{"formula": "ordered Na0.5Li0.5BeAs", "sg": "P-3m1", "case": "neutral Be self-interstitial, 54-atom supercell, elemental reference states", "xc": "PBEsol", "formation energy [eV]": 2.57}
{"formula": "MoSi3C4", "sg": "Pmm2", "xc": "PBEsol+DMFT", "largest screened d-shell local moment in the paramagnetic phase [μB]": 0.371, "maximum equal-time d-shell moment [μB]": 1.798}
{"formula": "calcium nickel phosphide (Ca2Ni12P7)", "sg": "P-6", "case": "Sr incorporated on the Ca sublattice (15-fold site), substitution level 1/4", "xc": "PET-MAD-S 1.6 (machine-learned potential)", "substitutional energy [eV]": 0.85}
{"formula": "lanthanum chromium arsenide (LaCrAs2)", "case": "slab model of the (11-20) surface, ≈8-Å-thick layer with the outermost La substituted by Y, indices in the ordered crystal's lattice basis", "xc": "r2SCAN", "work function φ [eV]": 3.77}
{"formula": "La2CoAlO6", "sg": "R-3", "xc": "r2SCAN", "cell parameter a [Å]": 5.377, "c [Å]": 13.07}
{"formula": "Ba-Sr-Mg compound Ba5Sr4Mg", "sg": "P4/mmm", "case": "(101) face, 17.2-Å-thick slab", "xc": "HSE06", "work function φ [eV]": 2.40}
{"formula": "Hf-Mn-Ir compound Hf3Mn2Ir", "sg": "P4/mmm", "case": "(101) face, 12.0-Å-thick slab", "xc": "PBEsol", "work function φ [eV]": 3.62}
{"formula": "lead titanium oxide (PbTi3O7)", "sg": "P21/m", "xc": "GFN1-xTB (tight binding)", "calculated widest band gap in the vicinity of the Fermi level [eV]": 1.472, "calculated energy separation between the highest filled and lowest empty states [eV]": 1.472}